Calculated properties

rev-vdW-DF2 predicts that gaseous C10H30O11Si8 (SMILES C[Si]1(C)O[Si]2(C)O[Si]3(C)O[Si](C)(C)O[Si]4(C)O[Si](C)(O2)O[Si](C)(O1)O[Si](C)(O3)O4) (from the crystal with space group Pnna, 8 formula units per primitive cell) has a dipole moment of 0.53 D, a mean Si-O bond length of 1.642 Å and a mean Si-C bond length of 1.854 Å. ωB97X-D3(BJ) predicts that gaseous Zr((CH3)3CNH)F3 has a dipole moment of 3.39 D. ωB97X-D3(BJ) gives gaseous GaBrF2 a dipole moment of 1.33 D. ωB97X-D3(BJ) predicts that gaseous InBrCl2 has a dipole moment of 0.47 D. ωB97X-D3(BJ) predicts that gaseous Re(NH2NH)Cl4 has a dipole moment of 3.88 D. ωB97X-D3(BJ) gives gaseous Al(CH3CH(CH3)O)(CH3)(PH2) a dipole moment of 0.73 D. rev-vdW-DF2 predicts that gaseous YbC13F18H13O5, the monomer of Yb2(dme)2(C3HF6O)6 (C3HF6O has SMILES [O-]C(C(F)(F)F)C(F)(F)F) (from the crystal with space group P21/c, 2 formula units per primitive cell, an ordered model of a disordered crystal) has a dipole moment of 8.37 D. ωB97M-V without VV10//ωB97X-D3(BJ) predicts that gaseous Pd(OH)(hfac) (name: (hexafluoroacetylacetonato)(hydroxo)palladium) has a dipole moment of 1.01 D. ωB97X-D3(BJ) predicts that gaseous BBr2GeH2Br has a dipole moment of 1.73 D. ωB97X-D3(BJ) predicts that gaseous Nb(SiH2Cl)CpCl(CO)3 has a dipole moment of 7.00 D. rev-vdW-DF2 gives gaseous Co(C17H23)2 (C17H23 has SMILES CC(C)(C)c1c[c-](C(C)(C)C)c2ccccc12) (from the crystal with space group P21/c, 4 formula units per primitive cell) a dipole moment of 1.03 D and a mean Co-C bond length of 2.146 Å. ωB97X-D3(BJ) predicts that gaseous RuCl2F3 has a dipole moment of 1.41 D. rev-vdW-DF2 predicts that gaseous Al2(C6H14NO)2(tBu)4 (C6H14NO has SMILES CC(C)(C)NCC[O-]) (from the crystal with space group P21/c, 2 formula units per primitive cell, hypothetical packing copied from the Ga analogue) has a dipole moment of 0.17 D, a mean Al-O bond length of 1.881 Å and a mean Al-C bond length of 2.024 Å. ωB97X-D3(BJ) gives gaseous Mo(NHSiH2NHSiH2N(CH3)2)(N(CH3)2)3 a dipole moment of 1.09 D. ωB97X-D3(BJ) predicts that gaseous Rh(PH2)(cod) (cod: 1,5-cyclooctadiene) has a dipole moment of 3.78 D. rev-vdW-DF2 gives gaseous Re(C10H8N)(CO)3 (C10H8N has SMILES C1=C[N-]C(=C2C=CC=C2)C=C1) (from the crystal with space group P21/c, 4 formula units per primitive cell) a dipole moment of 5.28 D, a lowest harmonic wavenumber of 11 cm-1 and a mean Re-C bond length of 2.171 Å. rev-vdW-DF2 gives gaseous Cr(tmeda)(BH4)2 (from the crystal with space group C2/c, 2 formula units per primitive cell) a dipole moment of 11.56 D, a lowest harmonic wavenumber of 46 cm-1, a mean Cr-N bond length of 2.173 Å and a mean Cr-B bond length of 2.349 Å. ωB97X-D3(BJ) predicts that gaseous SiBr(OCH3)3 has a dipole moment of 0.18 D. rev-vdW-DF2 gives gaseous Y(C13H28N3)(C5H5)2 (C13H28N3 has SMILES CC(C)N=C([N-]C(C)C)N(C(C)C)C(C)C) (from the crystal with space group P21/c, 4 formula units per primitive cell) a dipole moment of 2.81 D, a mean Y-N bond length of 2.340 Å and a mean Y-C bond length of 2.660 Å. ωB97X-D3(BJ) gives gaseous Ta((CH3)3CN)(N(CH3)2)2I a dipole moment of 3.26 D. ωB97X-D3(BJ) gives gaseous RuHBr(CO)3 a dipole moment of 3.07 D. ωB97X-D3(BJ) predicts that gaseous Nb(NH2)3Cl2 has a dipole moment of 4.93 D. rev-vdW-DF2 predicts that gaseous Zn4(C4H10NO)4(Me)4 (C4H10NO has SMILES CCN([O-])CC) (from the crystal with space group P21/c, 4 formula units per primitive cell) has a dipole moment of 1.73 D, a mean Zn-O bond length of 2.071 Å, a mean Zn-C bond length of 1.975 Å and a mean Zn-N bond length of 2.158 Å. ωB97X-D3(BJ) gives gaseous In(C2H5)2Cl a dipole moment of 3.81 D. ωB97X-D3(BJ) gives gaseous TaH2(NH2)Cp2 a dipole moment of 2.02 D. ωB97X-D3(BJ) gives gaseous Ru(cyclo[CH2CH2CHCHCH2CHCHCH])(CO)3 a dipole moment of 2.58 D. rev-vdW-DF2 predicts that gaseous ZnC12H28O4P2Se4, the monomer of Zn2(C6H14O2PSe2)4 (C6H14O2PSe2 has SMILES CC(C)OP(=[Se])([Se-])OC(C)C) (from the crystal with space group C2/c, 2 formula units per primitive cell) has a dipole moment of 0.05 D. ωB97M-V without VV10//ωB97X-D3(BJ) predicts that gaseous W(PF3)4 (name: tetrakis(trifluorophosphine)tungsten) has a dipole moment of 4.09 D.